DFT results

| formula | case | theory | remark | result |
|---|---|---|---|---|
| amorphous Al2O3 surface bearing 7.2 OH groups per nm² | reaction O-[C5H10F3Si]* + MoO2Cl2 → O-MoOCl2(O[C5H10F3Si])* at a full inhibitor layer of (dimethylamino)dimethyl(3,3,3-trifluoropropyl)silane (bound by SiMe2(C2H4CF3)(NMe2) + H* → SiC5H10F3* + C2H7N; 1.8 per nm²), in-plane cell area 1.11 nm² | r²SCAN+rVV10 | one patch of a glass that a learned potential made; the slab has a lower form | shorter of the two Si-O distances involved in the reaction at the transition state 1.88 Å; longer reacting Si-O distance at the transition state 2.05 Å; reacting Mo-O distance at the transition state 2.04 Å |
| (0001)-oriented wurtzite ZnO with a hydroxyl-terminated surface carrying 5.6 bridged OH groups/nm² | reaction O-[C3H9Si]* + MoO2Cl2 → O-MoOCl2(O[C3H9Si])* at a full inhibitor layer of (dimethylamino)trimethylsilane (bound by SiMe3(NMe2) + H* → SiC3H9* + C2H7N; 2.8 per nm²), in-plane cell area 1.44 nm² | r²SCAN+rVV10 | other bonds change too; the polar slab has an unscreened field | shorter of the two Si-O distances involved in the reaction at the transition state 1.89 Å; longer reacting Si-O distance at the transition state 2.11 Å; reacting Mo-O distance at the transition state 1.82 Å |
| amorphous HfO2 surface bearing 6.7 OH groups per nm² | reaction O-[C3H9Si]* + Hf(NO3)4 → O-Hf(NO3)3* + [C3H9Si]NO3 at a full inhibitor layer of (dimethylamino)trimethylsilane (bound by SiMe3(NMe2) + H* → SiC3H9* + C2H7N; 2.5 per nm²), in-plane cell area 1.19 nm² | r²SCAN+rVV10 | one patch of a glass that a learned potential made | shorter of the two Si-O distances involved in the reaction at the transition state 2.06 Å; longer reacting Si-O distance at the transition state 2.39 Å; shortest of the 3 reacting Hf–O distances at the transition state 1.97 Å; reacting Hf-O distance at the transition state, longest of 3 2.31 Å |
| amorphous SiO2 surface bearing 4.1 OH groups per nm² | reaction O-[C5H10F3Si]* + MoO2Cl2 → O-MoOCl2(O[C5H10F3Si])* at a full inhibitor layer of (dimethylamino)dimethyl(3,3,3-trifluoropropyl)silane (bound by SiMe2(C2H4CF3)(NMe2) + H* → SiC5H10F3* + C2H7N; 2.1 per nm²), less one molecule per cell,, in-plane cell area 1.45 nm² | r²SCAN+rVV10 | one patch of a glass that a learned potential made; the slab has a lower form | shorter of the two Si-O distances involved in the reaction at the transition state 1.88 Å; longer reacting Si-O distance at the transition state 2.05 Å; reacting Mo-O distance at the transition state 2.38 Å |